| Crystal | Space group | Case | Functional | Remark | Density of states within about 0.4 eV of the Fermi energy [states/eV per atom] |
|---|---|---|---|---|---|
| Al<sub>2</sub>GaCuIr<sub>2</sub>Ti<sub>3</sub> | Amm2 | neutral Ti antisite on the Ir site, calculated in a cell of 27 atoms | DFT (LDA) | - | 0.610 |
| Hf4Zr2CN5 | C2/m | neutral N vacancy (site 3 of 3), 36-atom cell | HSEsol | - | 0.247 |
| Ir5In2Sn5 | I4mm | Pb substituting for In, 1 in 6 | DFT-r2SCAN | doubtful: the average over energy may be far from the value at the Fermi level itself, and can even change the other way | 0.390 |
| Ga<sub>5</sub>Ba<sub>3</sub> | P6<sub>3</sub>/mmc | neutral Ba vacancy defect (18-fold site), calculated in a cell of 32 atoms | DFT-r2SCAN | - | 0.394 |